[r2SCAN] amorphous In-Ga-Zn-O (In:Ga:Zn = 5:1:3), O atom (bonded to 2 In and 2 Zn; 2.80 Å from the defect) at an O vacancy (charge 0; the missing O was bonded to 2 In, 1 Ga and 1 Zn; nearest metals In at 1.7 Å, In at 1.9 Å, Zn at 2.6 Å, Ga at 3.2 Å and Ga at 3.3 Å) (remark: such values missed their lab check; a learned potential made the glass): NQCC C_Q for ¹⁷O = 2.91 MHz, electric-field-gradient (EFG) asymmetry η = 0.06
[TASK] O vacancy near the interface of monoclinic ZrO2 with its (001) face on amorphous SiO2, 3.5 Å from interface 2 in a-SiO2, coordinated by 2 Si (remark: one site in one model; a metastable level in HSE06; a nearby site is lower; a lower state of another sort isn't counted; includes a wider rearrangement of the stack; the same calculation in HSE06 missed its lab check): (+2/+1) charge transition level above the VBM of monoclinic ZrO2 = 2.52 eV
[HSE06] cubic Y2O3 (space group Ia-3), Sc on Y's site, on the Y site with 6 O neighbours at a mean 2.28 Å, net spin 1 μB at charge +1 and 0 μB at charge 0 (remark: such values missed their lab check): effective phonon energy ħΩ in charge state +1, along the +1/0 configuration coordinate = 30 meV, lattice relaxation energy in charge state 0, starting from the relaxed structure of charge state +1 = 1.31 eV, HR factor, q = 0, starting at the q = +1 geometry = 32, effective phonon energy ħΩ in charge state 0, along the +1/0 configuration coordinate = 36 meV, PL FWHM (0 K, electron capture, initial charge +1) = 0.57 eV
[PBEsol ΔSCF on r2SCAN+rVV10 geometries] bare TiN(100), Cl atom (bonded to In, and to Ti of the surface; one of 3 alike) of intact adsorbed InCl3, coverage 0.86 per nm² (remark: its lab check passed, but had no case like this; partly dissociated, with a bond stretched by over 18%): Cl 2p3/2 BE (vs. EF, one-point calibration to experiment) = 198.43 eV